Simulation summary

1. AuP₄Sn₅ [I4/mmm], (100) slab, thickness t = 3.9 Å: HSE (remark: doubtful: it includes the strain energy of another functional's geometry) surface energy 0.37 J/m²
2. Mo₄Ta₃Ti [P4/mmm], Nb substituting for Ta (site 2 of 3), on 1 of 12 sublattice sites: BEEF-vdW density of states within about 0.4 eV of the Fermi level 1.054 states/eV per atom
3. L12 Ir₃Sc: HSE density of states within about 0.4 eV of the Fermi level 0.719 states/eV per atom
4. CoNi₂Ru₄ [Fmm2]: GGA-PBEsol density of states within about 0.4 eV of the Fermi level 1.339 states/eV per atom, spin polarisation near the Fermi level -1.04 %, largest spin moment on one atom 0.558 μB